crystal & symmetry & system & theory & remark & result \\
\hline
H$_{2}$O* dissociation to OH* and H* on the Al/Ni-terminated NiAl(110) surface at a preadsorbed O coverage of 10.7 nm⁻² & - & slab area 0.94 × 10⁻¹⁴ cm² per cell & rev-vdW-DF2 & this method missed its lab check on clean surfaces' barriers; the barrier may be too high, as the path starts above the reactants' lowest state; the surface itself rearranges; any barrier to entering the layer is left out & transition-state energy relative to the gas-phase reactant -0.09 eV \\
Mo & Im$\bar{3}$m & substitutional V (Mo site) at the 1/2⟨111⟩ dislocation of screw character, Burgers vector b = 1/2⟨111⟩, ξ = ⟨111⟩, linear defect density of 1 per 8.1 Å & DFT-PBEsol & the same calculation in r2SCAN missed its lab check in other metals; only the best place tried, as it's hardly bound or is repelled & defect–dislocation binding energy, positive for attraction 0.02 eV \\
net deposition reaction Ta(CH$_{3}$O)$_{5}$ (g) + 3 Al(CH$_{3}$)$_{3}$ (g) -> Al$_{3}$Ta (s) + 5 CO (g) + 3 H$_{2}$ (g) + 9 CH$_{4}$ (g) & - & - & optB88-vdW//rev-vdW-DF2 & this method missed its lab check, putting depositions too far uphill & ΔE$_{rxn}$ (electronic) 4.93 eV; reaction free energy at 200 °C with each gas at 1 bar -3.25 eV; reaction free energy at 300 °C with each gas at 1 bar -4.73 eV; reaction free energy at 400 °C with each gas at 1 bar -6.18 eV \\
gaseous CrCl4 & - & name: chromium tetrachloride & ωB97M-V//ωB97X-D3(BJ) & not checked against measurements & EA (vertical) 3.54 eV; VDE (anion) 4.96 eV \\